DFT results

compound; space group; case; functional; remark; result
Hf3SnO8; P2; electrons; HSE06 with spin–orbit coupling; -; maximum S²σ/τ at 600 K for abs(S) ≥ 100 μV/K 14 ×10¹⁰ W/(m K² s)
Cd2ZnTe2Se; Cmc21; electrons; HSE06 with spin–orbit coupling; -; "(PF/τ)_max (300 K) 1.3 ×10¹⁰ W/(m K² s); (PF/τ)_max (600 K) 3.6 ×10¹⁰ W/(m K² s); (PF/τ)_max (900 K) 6.5 ×10¹⁰ W/(m K² s)"
CaVSbO6; P-31c; holes; r²SCAN with spin–orbit coupling; -; "(PF/τ)_max (300 K) 21 ×10¹⁰ W/(m K² s); (PF/τ)_max (600 K) 23 ×10¹⁰ W/(m K² s); (PF/τ)_max (900 K) 23 ×10¹⁰ W/(m K² s)"
KYSiS4; P21; holes; r²SCAN with spin–orbit coupling; -; "(PF/τ)_max (300 K) 13 ×10¹⁰ W/(m K² s); (PF/τ)_max (600 K) 20 ×10¹⁰ W/(m K² s); (PF/τ)_max (900 K) 25 ×10¹⁰ W/(m K² s)"
Sr2CaPN; P4/mmm; electrons; r²SCAN with spin–orbit coupling; The undoped crystal's own electrons and holes change the coefficient by 10 μV/K or more up to 10¹⁸ per cm³ at 900 K, and the second set's often at heavier doping and lower temperature too. Those values hang on the gap, and on giving electrons and holes the same relaxation time. r2SCAN usually makes a gap too narrow. HSE06 gives these bands a gap of 1.06 eV; "(PF/τ)_max (300 K) 3.3 ×10¹⁰ W/(m K² s); (PF/τ)_max (600 K) 12 ×10¹⁰ W/(m K² s); (PF/τ)_max (900 K) 24 ×10¹⁰ W/(m K² s)"
Y2Ag2TeSe3; Cm; holes; r²SCAN with spin–orbit coupling; -; "maximum S²σ/τ at room temperature for abs(S) ≥ 100 μV/K 2.6 ×10¹⁰ W/(m K² s); maximum S²σ/τ at 600 K for abs(S) ≥ 100 μV/K 7.5 ×10¹⁰ W/(m K² s)"
Ca3Ga2P4; C2/c; electrons; HSE06 with spin–orbit coupling; -; "(PF/τ)_max (300 K) 23 ×10¹⁰ W/(m K² s); (PF/τ)_max (600 K) 43 ×10¹⁰ W/(m K² s); (PF/τ)_max (900 K) 55 ×10¹⁰ W/(m K² s)"
orthorhombic La2Ti2O7; Cmc21; holes; r²SCAN with spin–orbit coupling; -; "(PF/τ)_max (300 K) 9.1 ×10¹⁰ W/(m K² s); (PF/τ)_max (600 K) 14 ×10¹⁰ W/(m K² s); (PF/τ)_max (900 K) 17 ×10¹⁰ W/(m K² s)"